Simulation summary

Q: What does HSE give for a Ni atom occupying a Fe lattice site in monoclinic ferric arsenate (P21/c) (1 in 8) (remark: not the ground state; doubtful)?
A: The calculated widest gap in the density of states around E_F is 1.901 eV.

Task: estimate the GGA-PBEsol result for the Cs-Rb-K-Bi compound CsRb3K2Bi2 (P3m1).
Answer: mean density of states in a window of roughly ±0.4 eV centred on E_F 0.805 states/eV per atom

Task: estimate the GGA-PBEsol result for the potassium lead tin arsenide K2PbSnAs2 (P3m1).
Answer: Debye temperature derived from elastic moduli 186.8 K

Q: What does SevenNet-0+D3(BJ) (machine-learned potential) give for a 2D slab of W3S4Te2 (Cm) (1 layer)?
A: The formation energy is -0.59 eV per atom.